Computed values

At the PET-OMAD-S (machine-learned potential) level, LiAgS2 (space group Pnnm) shows a bulk modulus B0 of 40 GPa.